[MS2] ordered Sn0.5Si0.5Sb0.25P0.25As0.5 (space group C2): DOS within ~0.2 eV of E_F = 0.163 states/eV per atom
[vdW-DF3-opt2] PtAu4Mg4 (space group I4/mmm): DOS within ~0.2 eV of E_F = 0.335 states/eV per atom
[DFT-HSE06] Ba2 Bi1 Cu2 F2 Sb1 (space group P4mm): DOS within ~0.2 eV of E_F = 0.249 states/eV per atom
[r²SCAN-L] Al1 La2 Pd4 Pt2 (space group C2/m): DOS within ~0.2 eV of E_F = 0.369 states/eV per atom
[DFT-r2SCAN] Fe2 Pd6 V1 (space group Fmmm) (remark: doubtful): DOS within ~0.2 eV of E_F = 0.647 states/eV per atom, spin polarization P close to the Fermi level = -50.70 %, largest local magnetic moment (spin contribution) = 3.385 Bohr magnetons
[optB86b-vdW] RuAgCu2 (space group P2/m): DOS within ~0.2 eV of E_F = 0.458 states/eV per atom, average v_F = 4.777 10⁵ m/s
[AM05] C3 Hf3 N1 Nb1 (space group Amm2), on the lattice of Hf3ZrC3N: DOS within ~0.2 eV of E_F = 0.284 states/eV per atom
[DFT-r2SCAN] Hf3 Si4 Ta3 (space group Amm2), +2% uniaxial strain along [100]: DOS within ~0.2 eV of E_F = 0.285 states/eV per atom, ΔE vs. the undeformed cell = 4.244 meV atom⁻¹, uniaxial stress (+ tensile, − compressive) = 4.182 GPa
[r²SCAN+SOC] As1 U1 (space group P63/mmc), started as wurtzite: DOS within ~0.2 eV of E_F = 0.504 states/eV per atom, largest local magnetic moment (spin contribution) = 2.547 Bohr magnetons, maximum on-site orbital magnetic moment (absolute value) = 1.116 Bohr magnetons; vs lab value: As1 U1 (NaCl type, Fm-3m): ordered moment = 2.2 μB (for U, type IA phase, below 63 K)
[optB86b-vdW] AgAl4 (space group R-3m), -3.6% uniaxial strain along [1-100]: DOS within ~0.2 eV of E_F = 0.308 states/eV per atom
[DFT-PBEsol] Ag3 Cu2 Pd2 (space group Cm), +3% biaxial strain in the (010) plane: DOS within ~0.2 eV of E_F = 0.308 states/eV per atom, ΔE vs. the undeformed cell = 4.510 meV atom⁻¹, avg. in-plane stress (+ = tension) = 1.231 GPa
[optB88-vdW] Mn8 Sn1 (space group I4/mmm): DOS within ~0.2 eV of E_F = 1.193 states/eV per atom
[DFT-PBEsol] MoWIr4Ga2 (space group P4/mmm): DOS within ~0.2 eV of E_F = 0.384 states/eV per atom
[vdW-DF3-opt1] Ni4 W5 (space group I4/mmm): DOS within ~0.2 eV of E_F = 0.767 states/eV per atom
[DFT-HSE06] 1T-PdSe2 (space group P-3m1), +2.4% uniaxial strain along [0001]: DOS within ~0.2 eV of E_F = 0.289 states/eV per atom, average v_F = 4.604 10⁵ m/s
[N12] ordered In0.5Ga0.5Se0.25Te0.75 (space group R3m), -3.6% biaxial strain in the (0001) plane (remark: doubtful): DOS within ~0.2 eV of E_F = 0.347 states/eV per atom
[PBEsol+SOC] ordered In0.75Al0.25As (space group Cmmm): DOS within ~0.2 eV of E_F = 0.536 states/eV per atom
[r²SCAN+SOC] In1 Ni3 S2 Sn1 (space group R-3m), +1.5% biaxial strain in the (0001) plane: DOS within ~0.2 eV of E_F = 0.455 states/eV per atom, ΔE vs. the undeformed cell = 3.284 meV atom⁻¹, avg. in-plane stress (+ = tension) = 2.105 GPa
[DFT-PBEsol] N3 W2 Zr2 (space group C2/m), +1.6% uniaxial strain along [100]: DOS within ~0.2 eV of E_F = 0.251 states/eV per atom, ΔE vs. the undeformed cell = 2.888 meV atom⁻¹, uniaxial stress (+ tensile, − compressive) = 4.750 GPa
[SOGGA] Mo3 Nb5 (space group P4/mmm), -1.6% uniaxial strain along [001]: DOS within ~0.2 eV of E_F = 0.771 states/eV per atom, ΔE vs. the undeformed cell = 4.321 meV atom⁻¹, uniaxial stress (+ tensile, − compressive) = -5.027 GPa
[MS0] Ge2 W1 (space group I4/mmm), +2.4% biaxial strain in the (001) plane: DOS within ~0.2 eV of E_F = 0.225 states/eV per atom, average v_F = 4.250 10⁵ m/s, ΔE vs. the undeformed cell = 30.25 meV atom⁻¹, avg. in-plane stress (+ = tension) = 11.24 GPa
[DFT-r2SCAN] Ba3 Si4 (space group Immm), on the lattice of Ba3Ge4: DOS within ~0.2 eV of E_F = 0.509 states/eV per atom
[DFT-PBEsol] Pt6 Sn1 Ta1 (space group P4/mmm): DOS within ~0.2 eV of E_F = 0.534 states/eV per atom, polycrystalline shear modulus in the Voigt-Reuss-Hill approximation = 77.91 GPa, VRH Young's modulus = 211.4 GPa, elastic constant C11 = 355.9 GPa, elastic constant C12 = 200.7 GPa, elastic constant C13 = 193.0 GPa
[DFT-PBEsol] Ag1 In1 Se2 (space group R-3m), +1% uniaxial strain along [11-20]: DOS within ~0.2 eV of E_F = 0.369 states/eV per atom, average v_F = 4.725 10⁵ m/s, ΔE vs. the undeformed cell = 0.395 meV atom⁻¹, uniaxial stress (+ tensile, − compressive) = 0.693 GPa
[DFT-PBEsol] Al1 V3 (space group Pm-3n), +1% biaxial strain in the (001) plane: DOS within ~0.2 eV of E_F = 1.644 states/eV per atom, avg. in-plane stress (+ = tension) = -0.401 GPa
[LAK] F2 Nb1 O1 (space group P4/mmm): DOS within ~0.2 eV of E_F = 0.498 states/eV per atom, average v_F = 4.016 10⁵ m/s
[DFT-PBEsol] Fe1 Ga5 Zr1 (space group P4/mmm): DOS within ~0.2 eV of E_F = 0.356 states/eV per atom
[DFT-r2SCAN] C1 W2 Zn1 (space group R-3m): DOS within ~0.2 eV of E_F = 0.435 states/eV per atom, average v_F = 4.170 10⁵ m/s
[WC] Sn4GeSi3 (space group P3m1): DOS within ~0.2 eV of E_F = 0.260 states/eV per atom
[PBEsol+D3(BJ)] φ-AgIn2, +1.5% uniaxial strain along [110]: DOS within ~0.2 eV of E_F = 0.402 states/eV per atom
[vdW-DF2] Al2 Mg1 Si1 Zn1 (space group I4mm), +2% uniaxial strain along [110]: DOS within ~0.2 eV of E_F = 0.315 states/eV per atom
[vdW-DF-cx] Mo1 Re1 Se4 (space group P-6m2): DOS within ~0.2 eV of E_F = 0.582 states/eV per atom, spin polarization P close to the Fermi level = 10.27 %, largest local magnetic moment (spin contribution) = 0.319 Bohr magnetons